Calculated properties

[r2SCAN+rVV10] BaAg2Se2 (C2/c): mean Bader basin volume V_Bader of Ag = 23.2 Å3, mean Bader basin volume V_Bader of Ba = 28.0 Å3, mean Bader basin volume V_Bader of Se = 32.8 Å3
[DFT (r2SCAN)] Mg31ZnO32 (Pm-3m): mean Bader basin volume V_Bader of Mg = 4.4 Å3, mean Bader basin volume V_Bader of Zn = 8.5 Å3, mean Bader basin volume V_Bader of O = 14.0 Å3
[DFT (r2SCAN)] Sr2AgZn (P2_1/m): mean Bader basin volume V_Bader of Sr = 24.4 Å3, mean Bader basin volume V_Bader of Ag = 40.8 Å3, mean Bader basin volume V_Bader of Zn = 36.9 Å3
[DFT (r2SCAN)] CaHfNi4Si4 (P4/mmm): mean Bader basin volume V_Bader of Ca = 12.1 Å3, mean Bader basin volume V_Bader of Hf = 13.9 Å3, mean Bader basin volume V_Bader of Ni = 13.7 Å3, mean Bader basin volume V_Bader of Si = 15.3 Å3
[DFT (r2SCAN)] Y6SnP2S3 (C2/m): mean Bader basin volume V_Bader of Y = 15.6 Å3, mean Bader basin volume V_Bader of Sn = 37.3 Å3, mean Bader basin volume V_Bader of P = 30.9 Å3, mean Bader basin volume V_Bader of S = 28.9 Å3
[DFT (r2SCAN)] Ca2Ga2O5 (Ima2): mean Bader basin volume V_Bader of Ca = 11.5 Å3, mean Bader basin volume V_Bader of Ga = 8.0 Å3, mean Bader basin volume V_Bader of O = 13.9 Å3
[DFT (r2SCAN)] Y4PtTeS2 (P2/m): mean Bader basin volume V_Bader of Y = 15.7 Å3, mean Bader basin volume V_Bader of Pt = 35.2 Å3, mean Bader basin volume V_Bader of Te = 37.5 Å3, mean Bader basin volume V_Bader of S = 28.8 Å3
[DFT (r2SCAN)] Pd4Ag3Au4 (Immm): mean Bader basin volume V_Bader of Pd = 15.8 Å3, mean Bader basin volume V_Bader of Ag = 15.4 Å3, mean Bader basin volume V_Bader of Au = 18.4 Å3